| Compound | Space group | Case | observed | Functional | Remark | γ_surf [J m⁻²] |
|---|---|---|---|---|---|---|
| omega-Zr | P6/mmm | (0001) surface, 8.3 Å film | Zr (α (hcp), P63/mmc): mean surface energy = 1.9 J/m² | rVV10 | doubtful: it includes the strain energy of another functional's geometry | 2.2 |
| (0001)-oriented α-titanium surface | P6₃/mmc | 9.2 Å thick | Ti (P63/mmc): mean surface energy = 1.7 J/m² | DFT (PBEsol) | - | 2.2 |
| Hf2CSi | Imm2 | (100) surface, 7.7 Å film | - | SevenNet-0 (machine-learned potential) | - | 2.0 |
| Al2Cu | P-3m1 | (10-10) surface, 9.8 Å film | - | PET-OMat-S (machine-learned potential) | - | 1.0 |
| (001)-oriented rock-salt lanthanum arsenide surface | Fm-3m | 9.2 Å thick | - | revPBE | doubtful: it includes the strain energy of another functional's geometry | 0.5 |
| Na | P63/mmc | (0001) surface, 12.4 Å film | Na (bcc, Im-3m): mean surface energy = 0.273 J/m² (polycrystal, ultrasonic measurement) | DFT (PBEsol) | - | 0.2 |
| Mg₂Pb (magnesium plumbide) | P-3m1 | (10-10)-oriented surface, 5.9 Å thick | - | DFT (r2SCAN) | - | 0.5 |
| (110)-oriented KRbCl₂ surface | P4/mmm | 12.5 Å thick | - | PW91 | doubtful: it includes the strain energy of another functional's geometry | 0.1 |
| CrB4 | Pnnm | (010) surface, 10.9 Å film | - | DFT (r2SCAN) | - | 4.2 |
| Fe | Fm-3m | (111) surface, 9.8 Å film | Fe (δ, Im-3m): mean surface energy = 1.91 J/m² (at melting point, in argon, zero creep) | DFT (PBEsol) | doubtful | 3.1 |
| BaGe5 | Imma | (110) surface, 6.3 Å film | - | rSCAN | doubtful: it includes the strain energy of another functional's geometry | 0.6 |
| (100)-oriented CuCsO surface | Cmcm | 11.8 Å thick | - | MACE-MPA-0+D3(BJ) (machine-learned potential) | - | 0.4 |
| (001)-oriented NaCl-type lutetium bismuthide surface | - | 12.4 Å thick | - | DFT (PBEsol) | doubtful: it includes the strain energy of another functional's geometry | 0.6 |
| rock-salt TiC | Fm-3m | (001) surface, 12.9 Å film | TiC (Fm-3m): mean surface energy = 1.19 J/m² (face) | DFT (r2SCAN) | - | 1.8 |
| (010)-oriented monoclinic zirconium dioxide surface | P2₁/c | 10.5 Å thick | ZrO2 (monoclinic, P21/c): mean surface energy = 3.4 J/m² (surface enthalpy, anhydrous surface, averaged over facets, calorimetry on nanoparticles) | DFT (r2SCAN) | - | 2.6 |
| (11-20)-oriented NiAs-type chromium monotelluride surface | - | 6.2 Å thick | - | WC | doubtful: it includes the strain energy of another functional's geometry | 0.7 |